Relaxed structures from a DFT study of a Ga vacancy near the interface of pseudomorphic Al0.25Ga0.75N on GaN(0001)

They can include metastable forms and reference structures, such as a clean host or a free molecule. Learned potentials proposed many of the starting structures, and made any amorphous part.

A periodic cell (Al40Ga279N320, charge -2, net moment 1 μB), relaxed in HSE06:
639
Lattice="12.7344 11.0283 0 -12.7344 11.0283 0 0 0 25.7721" pbc="T T T"
N -0.004 1.831 0.725
N -4.782 4.594 0.718
N -1.6 4.596 0.725
N 1.586 4.593 0.681
N 4.78 4.596 0.713
N -6.37 7.35 0.673
N -3.19 7.356 0.717
N -0.009 7.357 0.673
N 3.186 7.358 0.712
N 6.368 7.354 0.668
N -11.143 10.102 0.717
N -7.962 10.104 0.716
N -4.776 10.109 0.716
N -1.598 10.111 0.715
N 1.592 10.11 0.713
N 4.773 10.11 0.713
N 7.96 10.108 0.715
N 11.138 10.104 0.718
N -9.552 12.858 0.673
N -6.368 12.868 0.713
N -3.186 12.867 0.671
N -0.002 12.869 0.715
N 3.182 12.867 0.67
N 6.365 12.869 0.716
N 9.548 12.865 0.674
N -4.777 15.622 0.714
N -1.591 15.622 0.715
N 1.588 15.621 0.716
N 4.774 15.621 0.716
N -3.184 18.381 0.715
N -0.002 18.378 0.672
N 3.182 18.38 0.717
Ga -3.186 3.67 1.337
Ga 0.006 3.68 1.326
Ga 3.174 3.675 1.307
Ga -4.782 6.436 1.336
Ga -1.589 6.438 1.333
Ga 1.586 6.427 1.307
Ga 4.777 6.435 1.325
Ga -9.552 9.189 1.348
Ga -6.369 9.184 1.334
Ga -3.186 9.191 1.347
Ga -0.002 9.184 1.331
Ga 3.181 9.187 1.342
Ga 6.364 9.184 1.331
Ga 9.548 9.188 1.348
Ga -11.138 11.948 1.333
Ga 1.595 11.948 1.333
Ga 4.769 11.949 1.333
Ga 7.962 11.949 1.335
Ga 11.136 11.948 1.337
Ga -7.966 11.95 1.331
Ga -4.774 11.951 1.333
Ga -1.599 11.95 1.333
Ga -6.372 14.705 1.342
Ga -3.187 14.699 1.333
Ga -0.002 14.703 1.348
Ga 3.181 14.698 1.336
Ga 6.365 14.704 1.349
Ga -4.784 17.463 1.331
Ga -1.59 17.463 1.335
Ga 1.585 17.463 1.336
Ga 4.778 17.463 1.336
Ga -0.002 20.212 1.335
N -3.188 3.672 3.298
N -0.002 3.676 3.293
N 3.181 3.674 3.281
N -4.78 6.434 3.296
N -1.594 6.436 3.295
N 1.588 6.434 3.281
N 4.777 6.435 3.29
N -9.552 9.188 3.304
N -6.369 9.187 3.295
N -3.186 9.191 3.303
N -0.002 9.19 3.293
N 3.182 9.192 3.3
N 6.366 9.188 3.293
N 9.549 9.189 3.303
N -11.142 11.945 3.296
N -7.961 11.947 3.293
N -4.774 11.948 3.294
N -1.595 11.949 3.294
N 1.592 11.95 3.294
N 4.772 11.949 3.294
N 7.958 11.948 3.295
N 11.137 11.946 3.297
N -6.367 14.703 3.3
N -3.185 14.702 3.294
N -0.001 14.705 3.303
N 3.182 14.702 3.296
N 6.364 14.704 3.304
N -4.778 17.462 3.293
N -1.591 17.462 3.295
N 1.588 17.462 3.296
N 4.775 17.462 3.296
N -0.002 20.215 3.296
Ga -0.001 1.839 3.922
Ga -4.776 4.595 3.93
Ga -1.592 4.595 3.922
Ga 1.592 4.596 3.915
Ga 4.77 4.595 3.918
Ga 3.18 7.349 3.918
Ga -6.369 7.352 3.933
Ga -3.185 7.351 3.928
Ga 0.001 7.351 3.923
Ga 6.364 7.351 3.928
Ga -11.145 10.11 3.929
Ga -7.96 10.11 3.928
Ga -4.778 10.11 3.928
Ga -1.592 10.11 3.927
Ga 1.589 10.109 3.926
Ga 4.774 10.109 3.926
Ga 7.955 10.109 3.928
Ga 11.141 10.109 3.93
Ga -9.552 12.869 3.923
Ga -6.369 12.866 3.926
Ga -3.185 12.866 3.931
Ga -0.002 12.865 3.929
Ga 3.182 12.866 3.932
Ga 6.365 12.864 3.93
Ga 9.548 12.865 3.933
Ga -4.777 15.624 3.926
Ga -1.595 15.623 3.929
Ga 1.591 15.623 3.931
Ga 4.773 15.623 3.931
Ga -3.186 18.378 3.929
Ga -0.002 18.38 3.934
Ga 3.182 18.379 3.93
N -0.002 1.837 5.882
N -4.777 4.595 5.888
N -1.594 4.595 5.882
N 1.591 4.595 5.877
N 4.774 4.595 5.879
N -6.369 7.352 5.89
N -3.186 7.352 5.887
N -0.001 7.353 5.882
N 3.182 7.352 5.879
N 6.367 7.353 5.886
N -11.144 10.108 5.887
N -7.96 10.108 5.886
N -4.777 10.11 5.886
N -1.593 10.11 5.886
N 1.59 10.111 5.884
N 4.775 10.11 5.885
N 7.957 10.109 5.886
N 11.142 10.108 5.888
N -9.552 12.866 5.883
N -6.368 12.866 5.884
N -3.185 12.867 5.888
N -0.001 12.866 5.887
N 3.182 12.867 5.889
N 6.366 12.866 5.888
N 9.549 12.866 5.889
N -4.776 15.624 5.885
N -1.593 15.623 5.888
N 1.591 15.623 5.889
N 4.773 15.623 5.889
N -3.184 18.38 5.887
N -0.001 18.379 5.89
N 3.182 18.379 5.888
Ga -3.184 3.677 6.521
Ga 0 3.677 6.515
Ga 3.182 3.677 6.514
Ga -4.776 6.433 6.523
Ga -1.592 6.433 6.517
Ga 1.591 6.432 6.514
Ga 4.773 6.433 6.515
Ga -9.552 9.19 6.522
Ga -6.369 9.191 6.523
Ga -3.185 9.191 6.521
Ga -0.001 9.19 6.519
Ga 3.182 9.189 6.518
Ga 6.365 9.19 6.521
Ga 9.549 9.19 6.523
Ga -11.144 11.948 6.517
Ga -7.961 11.948 6.519
Ga -4.777 11.947 6.522
Ga -1.593 11.947 6.523
Ga 1.59 11.947 6.522
Ga 4.774 11.946 6.523
Ga 7.957 11.947 6.523
Ga 11.143 11.947 6.521
Ga -6.37 14.705 6.517
Ga -3.186 14.705 6.522
Ga -0.002 14.704 6.524
Ga 3.182 14.704 6.525
Ga 6.366 14.704 6.524
Ga -4.777 17.461 6.521
Ga -1.594 17.461 6.524
Ga 1.591 17.461 6.525
Ga 4.774 17.461 6.525
Ga -0.001 20.219 6.523
N -3.185 3.676 8.476
N -0.001 3.676 8.473
N 3.183 3.677 8.469
N -4.777 6.433 8.478
N -1.594 6.434 8.473
N 1.591 6.434 8.469
N 4.775 6.434 8.47
N -9.551 9.189 8.48
N -6.368 9.19 8.478
N -3.185 9.191 8.479
N -0.001 9.192 8.473
N 3.183 9.191 8.475
N 6.367 9.191 8.476
N 9.55 9.19 8.48
N -11.144 11.947 8.473
N -7.959 11.947 8.473
N -4.776 11.947 8.476
N -1.593 11.948 8.478
N 1.59 11.948 8.477
N 4.774 11.948 8.478
N 7.957 11.947 8.478
N 11.142 11.947 8.476
N -6.368 14.705 8.475
N -3.184 14.705 8.478
N -0.001 14.704 8.482
N 3.182 14.705 8.48
N 6.366 14.704 8.482
N -4.775 17.461 8.476
N -1.593 17.461 8.479
N 1.591 17.461 8.48
N 4.774 17.461 8.48
N -0.001 20.218 8.478
Ga 0 1.838 9.113
Ga -4.775 4.596 9.117
Ga -1.593 4.596 9.113
Ga 1.593 4.596 9.11
Ga 4.773 4.596 9.111
Ga -6.368 7.353 9.115
Ga -3.184 7.352 9.114
Ga 0 7.352 9.109
Ga 3.183 7.351 9.111
Ga 6.365 7.352 9.111
Ga -11.144 10.11 9.114
Ga -7.959 10.111 9.116
Ga -4.777 10.111 9.117
Ga -1.591 10.11 9.116
Ga 1.59 10.109 9.114
Ga 4.775 10.109 9.115
Ga 7.956 10.11 9.117
Ga 11.143 10.11 9.116
Ga -9.551 12.868 9.109
Ga -6.368 12.866 9.114
Ga -3.185 12.866 9.115
Ga -0.001 12.864 9.118
Ga 3.182 12.866 9.116
Ga 6.366 12.865 9.118
Ga 9.55 12.866 9.113
Ga -4.776 15.624 9.115
Ga -1.595 15.624 9.118
Ga 1.592 15.624 9.119
Ga 4.774 15.624 9.119
Ga -3.185 18.379 9.117
Ga -0.001 18.381 9.116
Ga 3.183 18.38 9.118
N -0.001 1.836 11.066
N -4.774 4.597 11.071
N -1.595 4.597 11.066
N 1.594 4.598 11.061
N 4.773 4.597 11.062
N -6.368 7.352 11.068
N -3.186 7.351 11.068
N -0.001 7.354 11.058
N 3.183 7.351 11.062
N 6.368 7.354 11.061
N -11.145 10.109 11.068
N -7.957 10.11 11.069
N -4.779 10.112 11.072
N -1.591 10.112 11.069
N 1.589 10.112 11.067
N 4.778 10.111 11.069
N 7.957 10.111 11.072
N 11.144 10.11 11.071
N -9.55 12.866 11.058
N -6.367 12.864 11.066
N -3.185 12.867 11.067
N -0.001 12.863 11.073
N 3.183 12.866 11.068
N 6.367 12.864 11.073
N 9.55 12.866 11.064
N -4.773 15.625 11.069
N -1.595 15.625 11.073
N 1.593 15.624 11.074
N 4.772 15.624 11.074
N -3.184 18.378 11.072
N -0.001 18.38 11.068
N 3.183 18.377 11.073
Ga -3.183 3.674 11.711
Ga 0.003 3.679 11.699
Ga 3.183 3.676 11.709
Ga -4.777 6.435 11.714
Ga -1.59 6.436 11.707
Ga 1.59 6.435 11.709
Ga 4.776 6.435 11.709
Ga -9.551 9.192 11.702
Ga -6.368 9.19 11.715
Ga -3.184 9.191 11.703
Ga 0 9.188 11.711
Ga 3.182 9.189 11.7
Ga 6.366 9.187 11.713
Ga 9.55 9.191 11.703
Ga -11.14 11.949 11.707
Ga -1.596 11.948 11.715
Ga 1.593 11.946 11.716
Ga 4.773 11.947 11.715
Ga 7.962 11.949 11.715
Ga 11.141 11.949 11.711
Ga -7.961 11.95 11.711
Ga -4.776 11.95 11.715
Ga -6.37 14.705 11.7
Ga -3.186 14.703 11.715
Ga -0.001 14.703 11.704
Ga 3.183 14.701 11.716
Ga 6.368 14.704 11.704
Ga -4.78 17.463 11.713
Ga -1.591 17.463 11.715
Ga 1.589 17.463 11.715
Ga 4.777 17.463 11.715
Ga 0 20.217 11.714
N 0.002 3.678 13.64
N -9.551 9.19 13.647
N -3.185 9.192 13.646
N 3.183 9.193 13.64
N 9.551 9.191 13.649
N -6.367 14.704 13.639
N -0.001 14.704 13.65
N 6.368 14.705 13.649
N -3.185 3.641 13.666
N 3.185 3.642 13.656
N -4.806 6.451 13.671
N -1.565 6.454 13.658
N 1.562 6.453 13.656
N 4.808 6.453 13.656
N -6.368 9.156 13.671
N -0.001 9.159 13.664
N 6.368 9.157 13.669
N -11.112 11.962 13.658
N -7.988 11.964 13.663
N -4.748 11.966 13.671
N -1.624 11.966 13.672
N 1.621 11.964 13.673
N 4.746 11.965 13.672
N 7.991 11.966 13.673
N 11.111 11.964 13.666
N -3.185 14.671 13.671
N 3.184 14.669 13.674
N -4.806 17.48 13.669
N -1.562 17.479 13.673
N 1.561 17.478 13.673
N 4.805 17.478 13.673
N 0 20.184 13.671
Ga 0.005 1.839 14.281
Ga -4.774 4.595 14.294
Ga -1.589 4.6 14.281
Ga 1.6 4.601 14.3
Ga 4.775 4.597 14.295
Al -6.366 7.353 14.279
Ga -3.181 7.356 14.294
Al 0.002 7.352 14.276
Ga 3.184 7.352 14.295
Al 6.363 7.351 14.279
Ga -11.139 10.112 14.294
Ga -7.961 10.113 14.296
Ga -4.775 10.111 14.295
Ga -1.592 10.107 14.296
Ga 1.593 10.102 14.298
Ga 4.771 10.105 14.295
Ga 7.959 10.108 14.295
Ga 11.142 10.11 14.294
Al -9.551 12.87 14.275
Ga -6.373 12.873 14.298
Al -3.186 12.867 14.28
Ga -0.001 12.866 14.295
Al 3.183 12.864 14.28
Ga 6.368 12.867 14.294
Al 9.554 12.868 14.28
Ga -4.783 15.622 14.295
Ga -1.593 15.622 14.294
Ga 1.589 15.621 14.294
Ga 4.778 15.622 14.294
Ga -3.186 18.382 14.294
Al -0.001 18.381 14.279
Ga 3.184 18.384 14.293
N -0.013 7.357 16.149
N -9.555 12.855 16.149
N 0.005 1.869 16.227
N -4.803 4.578 16.247
N -1.563 4.585 16.227
N 1.569 4.584 16.236
N 4.812 4.588 16.224
N -6.368 7.35 16.171
N -3.187 7.391 16.245
N 3.195 7.391 16.224
N 6.372 7.357 16.168
N -11.112 10.088 16.245
N -7.99 10.089 16.245
N -4.749 10.095 16.247
N -1.625 10.095 16.245
N 1.621 10.088 16.247
N 4.746 10.094 16.245
N 7.992 10.095 16.247
N 11.114 10.094 16.247
N -6.373 12.904 16.247
N -3.187 12.869 16.172
N 0 12.901 16.248
N 3.184 12.865 16.173
N 6.37 12.902 16.248
N 9.557 12.87 16.174
N -4.806 15.608 16.244
N -1.561 15.606 16.247
N 1.562 15.605 16.247
N 4.807 15.604 16.248
N -3.182 18.417 16.247
N 0 18.379 16.172
N 3.184 18.412 16.247
Al 0.021 3.689 16.793
Al -9.549 9.191 16.849
Al -3.185 9.194 16.85
Al 9.552 9.192 16.849
Al -0.001 14.702 16.849
Al 6.372 14.705 16.849
Ga -3.171 3.675 16.857
Ga 3.183 3.671 16.914
Ga -4.779 6.439 16.855
Ga -1.573 6.445 16.852
Ga 1.586 6.438 16.914
Ga 4.773 6.434 16.857
Ga -6.37 9.184 16.855
Ga 0 9.166 16.867
Al 3.182 9.176 16.861
Ga 6.365 9.18 16.855
Ga 1.598 11.943 16.857
Ga 4.77 11.947 16.856
Ga -11.125 11.959 16.852
Ga -7.981 11.962 16.866
Ga -4.777 11.958 16.857
Ga -1.603 11.951 16.855
Ga 7.973 11.954 16.855
Ga 11.147 11.958 16.857
Al -6.382 14.713 16.861
Ga -3.19 14.698 16.856
Ga 3.184 14.692 16.853
Ga -4.789 17.466 16.855
Ga -1.586 17.466 16.854
Ga 1.584 17.465 16.853
Ga 4.784 17.465 16.853
Ga 0.003 20.212 16.854
N -0.217 3.55 18.657
N -9.549 9.176 18.741
N -3.193 9.199 18.741
N 3.206 9.221 18.743
N 9.554 9.191 18.74
N -6.334 14.712 18.743
N 0.003 14.706 18.74
N 6.369 14.707 18.74
N 3.336 3.525 18.754
N -3.185 3.646 18.813
N -4.808 6.451 18.81
N -1.57 6.469 18.807
N 4.812 6.457 18.804
N 1.537 6.645 18.753
N -6.361 9.137 18.809
N -0.035 9.199 18.815
N 6.375 9.158 18.81
N -11.102 11.948 18.807
N -7.973 11.914 18.815
N -4.745 11.968 18.811
N -1.634 11.985 18.809
N 1.624 11.971 18.81
N 4.752 11.978 18.811
N 8 11.971 18.811
N 11.117 11.958 18.813
N -3.176 14.675 18.81
N 3.185 14.667 18.809
N -4.804 17.487 18.809
N -1.558 17.481 18.81
N 1.559 17.476 18.81
N 4.808 17.475 18.81
N 0.002 20.176 18.81
Ga 0.036 1.817 19.448
Ga -4.78 4.594 19.416
Ga -1.591 4.638 19.448
Ga 4.728 4.575 19.398
Al -6.364 7.346 19.414
Ga 3.141 7.325 19.398
Al 6.354 7.348 19.41
Ga -3.182 7.37 19.415
Al 0.024 7.363 19.404
Ga -11.128 10.102 19.415
Ga -7.958 10.089 19.418
Ga -4.775 10.111 19.413
Ga -1.611 10.124 19.417
Ga 1.599 10.089 19.403
Ga 4.77 10.108 19.414
Ga 7.968 10.106 19.413
Ga 11.139 10.102 19.415
Al -9.532 12.884 19.405
Ga -6.385 12.887 19.404
Al -3.192 12.876 19.412
Ga -0.001 12.872 19.412
Al 3.185 12.863 19.411
Ga 6.373 12.877 19.414
Al 9.564 12.872 19.415
Ga -4.785 15.623 19.414
Ga -1.584 15.62 19.413
Ga 1.585 15.617 19.413
Ga 4.783 15.616 19.414
Ga -3.187 18.388 19.413
Al 0 18.379 19.413
Ga 3.184 18.383 19.414
N -6.368 7.347 21.305
N -0.015 7.369 21.305
N 6.368 7.355 21.303
N -9.546 12.847 21.305
N -3.187 12.871 21.304
N 3.184 12.868 21.303
N 9.552 12.866 21.306
N 0 18.378 21.304
N -0.002 1.864 21.388
N -4.811 4.576 21.375
N -1.571 4.581 21.388
N 4.813 4.578 21.37
N -3.189 7.393 21.376
N 3.186 7.396 21.37
N -11.11 10.084 21.376
N -7.99 10.078 21.379
N -4.748 10.092 21.374
N -1.634 10.101 21.379
N 1.622 10.094 21.37
N 4.746 10.097 21.376
N 7.993 10.092 21.373
N 11.109 10.086 21.374
N -6.369 12.903 21.371
N -0.001 12.906 21.372
N 6.369 12.906 21.374
N -4.804 15.608 21.376
N -1.558 15.606 21.373
N 1.559 15.604 21.373
N 4.806 15.603 21.373
N -3.183 18.417 21.373
N 3.183 18.412 21.374
N 1.539 4.566 21.586
Ga 3.143 3.688 21.917
Ga 1.581 6.394 21.916
Ga -3.182 3.67 21.979
Al 0.021 3.689 21.986
Ga -4.779 6.438 21.975
Ga -1.573 6.444 21.978
Ga 4.766 6.429 21.957
Al -9.551 9.188 21.977
Ga -6.368 9.179 21.975
Al -3.186 9.193 21.976
Ga -0.002 9.178 21.968
Al 3.181 9.18 21.964
Ga 6.363 9.178 21.97
Al 9.55 9.189 21.975
Ga 1.598 11.946 21.968
Ga 4.769 11.95 21.973
Ga -11.124 11.959 21.978
Ga -7.972 11.954 21.969
Ga -4.776 11.956 21.969
Ga -1.604 11.955 21.974
Ga 7.969 11.952 21.973
Ga 11.138 11.951 21.979
Al -6.38 14.709 21.965
Ga -3.188 14.699 21.973
Al -0.001 14.703 21.974
Ga 3.183 14.693 21.973
Al 6.367 14.704 21.976
Ga -4.791 17.466 21.97
Ga -1.587 17.466 21.973
Ga 1.583 17.464 21.974
Ga 4.783 17.464 21.974
Ga 0.002 20.211 21.974
N -3.198 3.634 23.939
N 3.206 3.618 23.942
N -0.044 3.651 23.904
N -4.813 6.452 23.936
N -1.563 6.454 23.941
N 1.553 6.484 23.941
N 4.809 6.454 23.93
N -6.367 9.146 23.936
N -9.553 9.185 23.873
N -3.188 9.192 23.873
N -0.007 9.161 23.934
N 3.185 9.199 23.867
N 6.367 9.152 23.933
N 9.548 9.187 23.871
N -11.111 11.961 23.941
N -7.99 11.957 23.935
N -4.741 11.967 23.932
N -1.629 11.972 23.934
N 1.624 11.97 23.931
N 4.74 11.971 23.933
N 7.99 11.966 23.934
N 11.099 11.956 23.938
N -6.361 14.703 23.867
N -3.182 14.666 23.934
N -0.001 14.705 23.87
N 3.181 14.665 23.933
N 6.362 14.705 23.872
N -4.81 17.482 23.933
N -1.559 17.48 23.933
N 1.556 17.479 23.934
N 4.808 17.479 23.934
N -0.002 20.175 23.935
Ga 1.586 4.593 24.437
Ga -0.007 1.838 24.539
Ga -4.784 4.592 24.533
Ga -1.596 4.59 24.539
Ga 4.771 4.588 24.516
Al 6.359 7.349 24.534
Al -6.368 7.351 24.542
Ga -3.183 7.357 24.531
Al 0.005 7.355 24.535
Ga 3.174 7.354 24.516
Ga -11.14 10.108 24.531
Ga -7.963 10.106 24.53
Ga -4.773 10.108 24.53
Ga -1.598 10.109 24.528
Ga 1.595 10.104 24.524
Ga 4.768 10.105 24.526
Ga 7.96 10.105 24.529
Ga 11.135 10.102 24.532
Al -9.548 12.87 24.536
Ga -6.371 12.873 24.524
Al -3.187 12.868 24.539
Ga -0.001 12.87 24.529
Al 3.181 12.865 24.539
Ga 6.365 12.871 24.531
Al 9.548 12.865 24.543
Ga -4.785 15.62 24.526
Ga -1.59 15.62 24.53
Ga 1.585 15.62 24.531
Ga 4.777 15.62 24.532
Ga -3.188 18.383 24.53
Al -0.002 18.379 24.541
Ga 3.182 18.384 24.532
